[r2SCAN] tetragonal KW2O6 [P4/mmm, no. 123]: heat of formation = -2.3 eV per atom
[r2SCAN] monoclinic LaSbO3 [P2_1/c, no. 14]: heat of formation = -2.6 eV per atom
[r2SCAN] K2Zn(CO3)2 [P-4]: heat of formation = -1.7 eV per atom
[r2SCAN+rVV10] orthorhombic NbO2Br [Ama2, no. 40]: heat of formation = -2.4 eV per atom
[r2SCAN+rVV10] monoclinic Cd(OH)Br [P2_1/c, no. 14]: heat of formation = -1.2 eV per atom
[r2SCAN] orthorhombic KMoSbO6 [Ima2, no. 46]: heat of formation = -2.0 eV per atom
[HSE06] orthorhombic YAcO2Te [Cmcm, no. 63]: heat of formation = -3.1 eV per atom
[r2SCAN] Th2SiC [R-3m]: heat of formation = -0.5 eV per atom
[r2SCAN] NaOs2O5Cl2 [I4/mmm]: heat of formation = -1.1 eV per atom
[PBEsol] orthorhombic CuS [Amm2, no. 38]: heat of formation = -0.2 eV per atom; vs lab value: CuS (covellite, P63/mmc): formation enthalpy -53.1 kJ/mol (298.15 K)
[r2SCAN] hexagonal SrHgSn [P6_3mc, no. 186]: heat of formation = -0.6 eV per atom
[r2SCAN+rVV10] CdMnSe2 [P-4m2]: heat of formation = -0.8 eV per atom